HSE06 on r²SCAN geometries gives an O atom (bonded to 4 In; 3.15 Å from the defect) at an O vacancy (charge 0; the missing O was bonded to 2 In and 1 Ga; nearest metals In at 1.7 Å, Ga at 1.8 Å, In at 2.6 Å, Zn at 3.7 Å and Ga at 3.8 Å) in a-InGaZnO (In:Ga:Zn = 10:1:1) (remark: such values missed their lab check; a learned potential made the glass) a quadrupole coupling C_Q of ¹⁷O of -3.51 MHz.
r2SCAN meta-GGA gives an O atom (bonded to 2 Ga and 1 Zn; to 3 Ga and 1 Zn without the defect; 3.12 Å from the defect) at an O vacancy (charge 0; the missing O was bonded to 3 Ga; nearest metals Ga at 1.5 Å, Ga at 1.8 Å, Ga at 2.4 Å, Zn at 3.2 Å and Ga at 3.5 Å) in amorphous Ga-Zn oxide (Ga:Zn = 5:1) (remark: such values missed their lab check; a learned potential made the glass) a quadrupole coupling C_Q of ¹⁷O of 5.95 MHz and a field-gradient asymmetry η of 0.36.
HSE06 on r²SCAN geometries predicts that an O atom (bonded to 1 Ga and 3 Zn; 3.66 Å from the defect) at interstitial H (charge -1; as a hydroxyl; nearest metals Zn at 2.5 Å, Zn at 2.5 Å, Zn at 2.8 Å, Zn at 2.9 Å and Ga at 3.0 Å) in amorphous Ga-Zn oxide (Ga:Zn = 1:5) (remark: such values missed their lab check; a learned potential made the glass; metals trap two of the electrons, and in HSE06 such forms are almost never as stable as charge +1; includes a lasting rearrangement of the glass) has a quadrupole coupling C_Q of ¹⁷O of 2.17 MHz.
HSE06 on r²SCAN geometries gives an O atom (bonded to 4 Zn at 1.92 to 2.06 Å) in amorphous indium zinc oxide with an atomic In:Zn ratio of 1:5 (defect-free quenched configuration #6) (remark: such values missed their lab check; a learned potential made the glass; the sign means little, as η is near 1) a quadrupole coupling C_Q of ¹⁷O of -2.32 MHz.
HSE06 on r²SCAN geometries predicts that an O atom (bonded to 1 In, 1 Ga and 2 Zn; 3.94 Å from the defect) at interstitial H (charge -1; as a hydroxyl; nearest metals Zn at 2.5 Å, In at 2.7 Å, In at 2.8 Å, In at 3.0 Å and Zn at 3.1 Å) in a-InGaZnO (In:Ga:Zn = 2:1:2) (remark: such values missed their lab check; a learned potential made the glass; metals trap two of the electrons, and in HSE06 such forms are almost never as stable as charge +1; includes a lasting rearrangement of the glass) has a quadrupole coupling C_Q of ¹⁷O of 1.64 MHz.
HSE06 on r²SCAN geometries predicts that an O atom (bonded to 3 In and 1 Zn at 2.08 to 2.27 Å) in amorphous indium zinc oxide with an atomic In:Zn ratio of 2:1 (defect-free quenched configuration #5) (remark: such values missed their lab check; a learned potential made the glass) has a quadrupole coupling C_Q of ¹⁷O of 1.94 MHz.
r2SCAN meta-GGA gives an O atom (bonded to 3 Ga; 2.46 Å from the defect) at an O vacancy holding two H (charge 0; as two H on metals; the missing O was bonded to 1 In and 2 Ga; nearest metals In at 1.9 Å, Ga at 2.0 Å, Ga at 2.5 Å, Ga at 3.2 Å and Ga at 3.6 Å) in a-InGaZnO (In:Ga:Zn = 2:3:1) (remark: such values missed their lab check; a learned potential made the glass; includes a lasting rearrangement of the glass) a quadrupole coupling C_Q of ¹⁷O of 4.97 MHz and a field-gradient asymmetry η of 0.21.
HSE06 on r²SCAN geometries predicts that an O atom (bonded to 1 In and 2 Ga; 3.73 Å from the defect) at interstitial H (charge +1; as a hydroxyl; nearest metals In at 2.3 Å, In at 2.6 Å, In at 2.7 Å, In at 2.7 Å and Ga at 3.0 Å) in amorphous indium gallium oxide with an atomic In:Ga ratio of 2:1 (remark: such values missed their lab check; a learned potential made the glass) has a quadrupole coupling C_Q of ¹⁷O of 5.40 MHz.